Simulation summary

According to ωB97M-V/SMD//B3LYP-D4 with no outer waters, [Ni(C3H4N2)(H2O)5]²⁺ + C3H4N2 ⇌ [Ni(C3H4N2)2(H2O)4]²⁺ + H2O in water (ligand, in any protonation state: imidazole) (remark: this method missed its lab check; the method's mean absolute error on like measurements is 8.1 log units) has a log stability constant (log₁₀ K) at 25 °C of 3.2 and a standard Gibbs free energy of reaction at 25 °C of -18.4 kJ/mol.
According to r2SCAN-D4/SMD//B3LYP-D4 with 12 explicit outer waters, the aqueous equilibrium [Ni(H2O)6]²⁺ + H2PO4⁻ ⇌ [Ni(H2PO4)(H2O)5]⁺ + H2O (ligand, in any protonation state: phosphate) (remark: the same calculation in ωB97M-V/SMD missed its lab check; the method's mean absolute error on like measurements is 1.9 log units) has a log stability constant (log₁₀ K) at 25 °C of 2.3.
At the ωB97M-V/SMD//B3LYP-D4 with 12 explicit outer waters plus a DLPNO-CCSD(T) correction found without them level, [Zn(H2O)6]²⁺ + NH2OH ⇌ [Zn(NH2OH)(H2O)5]²⁺ + H2O in water (ligand, in any protonation state: hydroxylamine) (remark: the same calculation in ωB97M-V/SMD missed its lab check; the method's mean absolute error on like measurements is 2.3 log units) shows a log stability constant (log₁₀ K) at 25 °C of 1.5.
According to PBE0-D3(BJ)/SMD//B3LYP-D4 with 12 explicit outer waters, the aqueous complex-formation reaction Co(NO3)(H2O)5⁺ + NO3⁻ = Co(NO3)2(H2O)3⁰ + 2 H2O (ligand, in any protonation state: nitrate) (remark: the same calculation in ωB97M-V/SMD missed its lab check; the method's mean absolute error on like measurements is 2.2 log units) has a log stability constant (log₁₀ K) at 25 °C of 2.0.
According to ωB97M-V/SMD//B3LYP-D4 with no outer waters, the formation of [Fe(C3H2O4)2(H2O)2]⁻ from [Fe(C3H2O4)(H2O)4]⁺ and C3H2O4²⁻ in aqueous solution with release of 2 H2O (ligand, in any protonation state: malonate) (remark: this method missed its lab check; the method's mean absolute error on like measurements is 8.1 log units) has a log stability constant (log₁₀ K) at 25 °C of 19.3 and a standard Gibbs free energy of reaction at 25 °C of -110.4 kJ/mol.
At the PBE0-D3(BJ)/SMD//B3LYP-D4 with 12 explicit outer waters level, [Pt(H2O)4]²⁺ + C2H4NO2⁻ = [Pt(C2H4NO2)(H2O)2]⁺ + 2 H2O (aqueous) (ligand, in any protonation state: glycinate) (remark: the same calculation in ωB97M-V/SMD missed its lab check; the method's mean absolute error on like measurements is 2.2 log units) shows a log stability constant (log₁₀ K) at 25 °C of 17.8.
At the ωB97M-V/SMD//B3LYP-D4 with 12 explicit outer waters level, [Pt(H2O)4]²⁺ + C3H4N2 ⇌ [Pt(C3H4N2)(H2O)3]²⁺ + H2O in water (ligand, in any protonation state: pyrazole) (remark: this method missed its lab check; the method's mean absolute error on like measurements is 1.8 log units) shows a log stability constant (log₁₀ K) at 25 °C of 11.5 and a standard Gibbs free energy of reaction at 25 °C of -65.7 kJ/mol.
At the DLPNO-CCSD(T)/CBS//B3LYP-D4 plus ωB97M-V/SMD solvation with no outer waters level, the formation of [Cu(C4H5NO4)(H2O)]⁻ from [Cu(H2O)4]⁺ and C4H5NO4²⁻ in aqueous solution with release of 3 H2O (ligand, in any protonation state: iminodiacetate) (remark: the same calculation in ωB97M-V/SMD missed its lab check; the method's mean absolute error on like measurements is 9.5 log units) shows a log stability constant (log₁₀ K) at 25 °C of 13.9.
According to ωB97M-V/C-PCM//B3LYP-D4 with no outer waters, the aqueous-phase ligand exchange between [BF3(H2O)] and F⁻ yielding [BF4]⁻ + H2O (remark: the same calculation in ωB97M-V/SMD missed its lab check) has a log stability constant (log₁₀ K) at 25 °C of 26.2.
At the r2SCAN-D4/SMD//B3LYP-D4 with no outer waters level, the aqueous-phase ligand exchange between [AuCl(H2O)] and Cl⁻ yielding [AuCl2]⁻ + H2O (remark: the same calculation in ωB97M-V/SMD missed its lab check; the method's mean absolute error on like measurements is 8.8 log units) shows a log stability constant (log₁₀ K) at 25 °C of 15.2.
According to LC-ωPBE-D3(BJ)/SMD//B3LYP-D4 with no outer waters, [Cu(H2O)6]²⁺ + C2H3N ⇌ [Cu(C2H3N)(H2O)5]²⁺ + H2O in water (ligand, in any protonation state: acetonitrile) (remark: the same calculation in ωB97M-V/SMD missed its lab check; the method's mean absolute error on like measurements is 8.8 log units) has a log stability constant (log₁₀ K) at 25 °C of 1.3.
At the ωB97M-V/SMD//B3LYP-D4 with 12 explicit outer waters level, the aqueous equilibrium [SnCl2(H2O)2] + Cl⁻ ⇌ [SnCl3]⁻ + 2 H2O (remark: this method missed its lab check; the method's mean absolute error on like measurements is 1.8 log units) shows a log stability constant (log₁₀ K) at 25 °C of 2.1 and a standard Gibbs free energy of reaction at 25 °C of -11.7 kJ/mol.
According to r2SCAN-D4/SMD//B3LYP-D4 with 12 explicit outer waters, the aqueous-phase ligand exchange between [AuBr3(H2O)] and Br⁻ yielding [AuBr4]⁻ + H2O (remark: the same calculation in ωB97M-V/SMD missed its lab check; the method's mean absolute error on like measurements is 1.9 log units) has a log stability constant (log₁₀ K) at 25 °C of 4.9.
At the DLPNO-CCSD(T)/CBS//B3LYP-D4 plus ωB97M-V/SMD solvation with no outer waters level, the solution-phase equilibrium C3H3N2⁻ + [Pt(H2O)4]²⁺ ⇌ [Pt(C3H4N2)(OH)(H2O)2]⁺ + H2O (solvent: water) (ligand, in any protonation state: pyrazole) (remark: the same calculation in ωB97M-V/SMD missed its lab check; the method's mean absolute error on like measurements is 9.5 log units) shows a log stability constant (log₁₀ K) at 25 °C of 35.0.
At the r2SCAN-D4/SMD//B3LYP-D4 with 12 explicit outer waters level, the aqueous equilibrium [Fe(H2O)6]³⁺ + NH3 ⇌ [Fe(NH3)(H2O)5]³⁺ + H2O (remark: the same calculation in ωB97M-V/SMD missed its lab check; the method's mean absolute error on like measurements is 1.9 log units) shows a log stability constant (log₁₀ K) at 25 °C of 3.1.
At the LC-ωPBE-D3(BJ)/SMD//B3LYP-D4 with no outer waters level, the aqueous equilibrium [YF3(H2O)4] + F⁻ ⇌ [YF4(H2O)3]⁻ + H2O (remark: the same calculation in ωB97M-V/SMD missed its lab check; the method's mean absolute error on like measurements is 8.8 log units) shows a log stability constant (log₁₀ K) at 25 °C of 10.4.
According to PBE0-D3(BJ)/SMD//B3LYP-D4 with 12 explicit outer waters, the aqueous equilibrium [Al(H2O)6]³⁺ + C5H7O2⁻ ⇌ [Al(C5H7O2)(H2O)4]²⁺ + 2 H2O (ligand, in any protonation state: acetylacetonate) (remark: the same calculation in ωB97M-V/SMD missed its lab check; the method's mean absolute error on like measurements is 2.2 log units) has a log stability constant (log₁₀ K) at 25 °C of 15.1.
At the ωB97M-V/SMD//B3LYP-D4 with 12 explicit outer waters level, the aqueous equilibrium [TiF6]²⁻ + F⁻ ⇌ [TiF7]³⁻ (remark: this method missed its lab check; the method's mean absolute error on like measurements is 1.8 log units; a species often fell apart among outer waters) shows a log stability constant (log₁₀ K) at 25 °C of -13.4 and a standard Gibbs free energy of reaction at 25 °C of 76.7 kJ/mol.
At the r2SCAN-D4/SMD//B3LYP-D4 with no outer waters level, the complexation reaction [Bi(H2O)8]³⁺ + C2H7NO = [Bi(C2H8NO)(OH)(H2O)5]³⁺ + 2 H2O in water (ligand, in any protonation state: ethanolamine) (remark: the same calculation in ωB97M-V/SMD missed its lab check; the method's mean absolute error on like measurements is 8.8 log units) shows a log stability constant (log₁₀ K) at 25 °C of 6.7.
According to ωB97M-V/C-PCM//B3LYP-D4 with no outer waters, the solution-phase equilibrium H2PO4⁻ + [Ba(H2O)9]²⁺ ⇌ [Ba(H2PO4)(H2O)8]⁺ + H2O (solvent: water) (ligand, in any protonation state: phosphate) (remark: the same calculation in ωB97M-V/SMD missed its lab check) has a log stability constant (log₁₀ K) at 25 °C of 3.1.
According to ωB97M-V/SMD//B3LYP-D4 with 12 explicit outer waters, [Pt(H2O)4]²⁺ + NH2OH ⇌ [Pt(NH2OH)(H2O)3]²⁺ + H2O in water (ligand, in any protonation state: hydroxylamine) (remark: this method missed its lab check; the method's mean absolute error on like measurements is 1.8 log units) has a log stability constant (log₁₀ K) at 25 °C of 11.6 and a standard Gibbs free energy of reaction at 25 °C of -66.1 kJ/mol.
At the LC-ωPBE-D3(BJ)/SMD//B3LYP-D4 with no outer waters level, the solution-phase equilibrium CH3O3S⁻ + [Cu(H2O)6]²⁺ ⇌ [Cu(CH3O3S)(H2O)5]⁺ + H2O (solvent: water) (ligand, in any protonation state: methanesulfonate) (remark: the same calculation in ωB97M-V/SMD missed its lab check; the method's mean absolute error on like measurements is 8.8 log units) shows a log stability constant (log₁₀ K) at 25 °C of 2.7.
According to r2SCAN-D4/SMD//B3LYP-D4 with no outer waters, [Ru(H2O)6]^3+ + C2H2O2S^2- = [Ru(C2H2O2S)(H2O)4]^+ + 2 H2O (aqueous) (ligand, in any protonation state: thioglycolate) (remark: the same calculation in ωB97M-V/SMD missed its lab check; the method's mean absolute error on like measurements is 8.8 log units) has a log stability constant (log₁₀ K) at 25 °C of 53.6.
At the PBE0-D3(BJ)/SMD//B3LYP-D4 with 12 explicit outer waters level, the aqueous equilibrium [Fe(CN)4(H2O)2]⁻ + CN⁻ ⇌ [Fe(CN)5(H2O)]²⁻ + H2O (ligand, in any protonation state: cyanide) (remark: the same calculation in ωB97M-V/SMD missed its lab check; the method's mean absolute error on like measurements is 2.2 log units) shows a log stability constant (log₁₀ K) at 25 °C of 11.9.